Computed values

DFT-HSE06 predicts that CdSnZn$_2$Te$_4$ in I$\bar{4}$ has a theoretical smallest direct gap of 1.767 eV, a hole mass (harmonic mean over directions) of 0.453 m_e and a median energy of the optical transitions of 3.976 eV.
HSEsol gives GeSiCSn in I2$_1$2$_1$2$_1$ (+2% uniaxial deformation along [010]) a theoretical smallest direct gap of 1.417 eV.
DFT-HSE06 gives Ag$_2$CdSiS$_2$Se$_2$ in C2 a theoretical smallest direct gap of 1.873 eV and a hole mass (harmonic mean over directions) of 1.002 m_e.
DFT-PBEsol predicts that Pb$_5$Se$_4$Te in P$\bar{3}$m1 has a theoretical smallest direct gap of 0.734 eV.
PBE0@PBE gives zirconium germanate (ZrGeO$_4$) in R$\bar{3}$m a theoretical smallest direct gap of 4.193 eV.
DFT (LDA) predicts that La$_3$In$_3$Se$_2$S$_4$ in P1 (at the lattice parameters of Y$_3$In$_3$Se$_2$S$_4$) has a theoretical smallest direct gap of 0.923 eV.
DSH gives Ga2SeS in Cm (-3% uniaxial strain along [100], other dimensions held) (remark: doubtful: the step to a band edge, which was taken from another method's bands, may not hold here) a theoretical smallest direct gap of 2.881 eV.
M05 gives Ge4Si5C3 in Pm (at 12 GPa) a theoretical smallest direct gap of 0.553 eV.
DFT-HSE06 predicts that CsRbNaYCl$_6$ in F$\bar{4}$3m (-1.6% biaxial strain parallel to (001)) has a theoretical smallest direct gap of 6.520 eV.
r2SCAN50 gives YNaGe$_2$S$_4$ in P2/m a theoretical smallest direct gap of 3.881 eV.
PBEsol+SOC predicts that ZrHf2SeS5 in Cm has a theoretical smallest direct gap of 1.362 eV.
vdW-DF2 gives MgZrO3 in P4mm a theoretical smallest direct gap of 2.644 eV.
B3PW91 predicts that YGaBr6 in Fm-3m has a theoretical smallest direct gap of 2.288 eV.
DFT-HSE06 gives SnGe$_7$Se$_4$Te$_4$ in Pm a theoretical smallest direct gap of 0.877 eV.
DFT-HSE06 predicts that lead sulfide (PbS) in Amm2 (+1% biaxial strain parallel to (001)) has a theoretical smallest direct gap of 1.227 eV, an energy relative to the unstrained cell of 0.226 meV/atom and a mean in-plane stress, positive in tension of 0.226 GPa. As measured, unstrained PbS (rocksalt, Fm-3m) has a smallest direct gap of 0.41 eV (300 K).
DFT-HSE06 gives Sr$_2$Ca$_2$AsBiO in I4mm ((110) plane strained biaxially by +3%, remaining dimensions unchanged) a theoretical smallest direct gap of 1.691 eV and a median energy of the optical transitions of 4.269 eV.